Simulation summary

rev-vdW-DF2//r2SCAN+rVV10 predicts that H2O2 on fluorinated m-HfO2(001) (7.6 bridging F/nm²) (non-dissociative adsorption, θ = 0.95 nm⁻²) (remark: not checked against measurements; one of several forms of this termination; the surface is metastable, as it has a lower form) has an adsorption energy (negative if bound) of -1.29 eV.
optB88-vdW//r2SCAN+rVV10 predicts that the reaction O-H* + Ru(EtCp)2 → O-Ru(EtCp)* + EtCpH (Ru(EtCp)2 = bis(ethylcyclopentadienyl)ruthenium) at a full inhibitor layer of acetic acid (bound by AcOH + OH* → C2H3O2* + H2O; 4.1 per nm²), less one molecule per cell, on a-TiO2 slab with 4.1 surface OH per nm² (in-plane cell area 1.46 nm²) (remark: not checked against measurements; one patch of a glass that a learned potential made) has a reaction energy from the separated reactants to the adsorbed products of -0.66 eV.
HSE06 ΔSCF on r2SCAN geometries predicts that a Ga atom (with a share of the trapped electrons; neighbours O at 1.85, 1.91 and 1.95 Å; nearest metal In at 2.75 Å; 1.55 Å from the defect) at an O vacancy (charge 0; the missing O was bonded to 2 In, 1 Ga and 1 Zn; nearest metals Ga at 1.6 Å, In at 1.7 Å, Zn at 2.1 Å, In at 2.5 Å and In at 3.5 Å) in amorphous multicomponent oxide with In, Ga and Zn cations in a mole ratio of 2:3:1 (remark: not checked against measurements; a learned potential made the glass) has a core-electron binding energy shift ΔCEBE of Ga 2p from the Ga mean in the defect-free film of -0.75 eV.
r2SCAN+rVV10 gives the reaction Si-F + H2 → Si-H + HF of one molecule with one Si-F bond in 7 at.% F-doped silica glass (SiOF) modeled as Si36F8O68 (one bond (r = 1.59 Å) selected for low ETS, attacked Si with r(Si–F) = 1.59 Å and r(Si–O) = 1.60/1.60/1.62 Å, leaving F CN = 1 (Si)) (remark: this method missed its lab check on reaction energies; the glass is a bond-switching model) an E(reacted glass) + E(gas-phase by-product) − E(pristine glass) − E(gas-phase reactant) of 1.50 eV.
r2SCAN+rVV10 predicts that an isolated slab of 3 cation layers cleaved from bulk rutile GeO2 (P42/mnm) along the (101) plane (uncovered surfaces) (remark: not checked against measurements; it may have no barrier to the lower form; only metastable) has an ECN of cation layer 1 from each surface, averaged over the two sides of 4.0 and an ECN of cation layer 2 from each surface, averaged over the two sides of 6.0.
r2SCAN+rVV10 predicts that a surface O atom (bonded to H and 2 Al, and to Hf of the adsorbate; donating an H bond to O; 1.5 Å below the adsorbate-free surface's top heavy atom) beside intact adsorbed Hf(OMe)4 on amorphous Al2O3 surface with OH at an areal density of 7.2 nm⁻² (adsorbed at an areal density of 0.90/nm²) (remark: one small patch, and a learned potential made the glass; the surface is metastable, as it has a lower form; partly dissociated, with a bond stretched by over 18%; a bond of the surface opens) has an interatomic distance between bonded O and H atoms of 0.99 Å, a min. O-Al bond distance of 1.83 Å, an O-Al bond length (max) of 1.93 Å, an O–Hf(ads) bond length of 2.26 Å and a H-bond distance between its own H and the accepting O atom of 1.79 Å.
DD-RSH-CAM gives As on Si's site in FeSi-type RuSi (P213) (remark: an unsure finite-size correction; spin-orbit coupling matters here, and is left out; a less sure level; this method missed its lab check) an ε(+/0) − Ev of 0.30 eV and an Ec − ε(+/0) of 0.16 eV.
LC-ωPBE-D3(BJ)/SMD//B3LYP-D4 predicts that the wet-etch step in which aqueous HF2⁻ breaks the Si-O bond of the SiO2 cluster model Si(OSiH3)2Cl-OSiH3 (with 3 extra explicit water molecules and 1 M etchant, via an associative route) (remark: this method missed its lab check; the change with temperature is unreliable) has a log10 of the pseudo-first-order Eyring rate constant per bond in s⁻¹ at 80 °C and 1 mol/L etchant of 3.4.
B3LYP-D4/C-PCM with no outer waters gives aqueous [Sc(C4H4O6)(H2O)4]⁺ (pentagonal bipyramidal, singlet, ligand bound by 1 alcohol OH and 2 carboxyl O, protonated at alcohol O and coordinated alcohol O; ligand, in any protonation state: L-tartrate) a bond length r(O-H) at the H bearing the most positive charge of 0.970 Å, a zero-point energy correction of 499.6 kJ mol⁻¹ and a CN(Sc) of 7.
HSE06 on r2SCAN+rVV10 geometries gives ZrO2 in the monoclinic P21/c phase, Y substituting on 6.25% of cation sites and F on 3.12% of anion sites (0 GPa, Zr30Y2O62F2 quasirandom supercell, single configuration) (remark: not checked against measurements) a HOMO offset relative to the polar orthorhombic Pca2_1 phase, with levels aligned at the anions of 0.00 eV and a conduction-band-minimum shift from the polar Pca21 phase's value, anion-aligned of -0.25 eV.
rev-vdW-DF2 gives Ta(cyclo[CCHCHCHCH])Cp adsorbed on Si-terminated TaSi2(10-12) a closest Ta(ads)–Si(surf) contact of 2.53 Å, a shortest Ta-Ta bond length at the adsorbate/surface interface of 3.04 Å, a closest C(ads)–Si(surf) contact of 1.93 Å, a closest C(ads)–Ta(surf) contact of 2.44 Å, a r_max(Ta–C), adsorbate-internal bonds of 2.44 Å and a max. C-C bond length (adsorbate) of 1.52 Å.
rev-vdW-DF2 predicts that solid C4H16B2N2 (SMILES C[N+]1(C)[BH2-][N+](C)(C)[BH2-]1) (molecular crystal, space group P-1, 1 formula unit per primitive cell) (remark: this method missed its lab check on differences between like compounds) has a zero-point energy difference (gas − solid) of -3.5 kJ mol⁻¹.